Calculated properties

At the r2SCAN+rVV10 level, a short-circuited Ag(001)/PbZr0.5Ti0.5O3(001)/Ag(001) capacitor with a tetragonal P4mm film (16 cation planes thick, ending in (Zr,Ti)O2 below and PbO above, ordered alloy, fcc Ag strained to fit the film, single domain, polarized toward the top interface, at the interface that the polarization points away from) (remark: not checked against measurements) shows a surface density of contacts between the film's O and the electrode's Ag of 12.6 per nm², a smallest interatomic separation between film-side O and electrode-side Ag of 2.21 Å, an average O–Ag contact length (O in the film, Ag in the electrode) of 2.21 Å, a surface density of contacts between the film's Zr and the electrode's Ag of 12.6 per nm², a smallest interatomic separation between film-side Zr and electrode-side Ag of 3.24 Å and an average Zr–Ag contact length (Zr in the film, Ag in the electrode) of 3.24 Å.